First-principles data

DFT-r2SCAN gives Al1 N7 O2 Si5 Sr1 (P1, triclinic) a minimum Si–O interatomic distance of 1.62 angstrom, a minimum Si–N interatomic distance of 1.68 angstrom, a minimum Al–O interatomic distance of 1.78 angstrom and a minimum Sr–N interatomic distance of 2.52 angstrom.
DFT-HSE06 predicts that Ge2 In1 Na1 O6 (C2/c, monoclinic) has a calculated minimum direct energy gap of 4.58 eV and a calculated E_gap with SO coupling of 4.37 eV.
DFT-r2SCAN predicts that CaY2Zn3 (P4/mmm) has a calculated electronic band gap of 0.00 eV.
r2SCAN+rVV10 predicts that SrYAgTeSe2 (Cmcm) has a V/N of 27.7 Å³ per atom.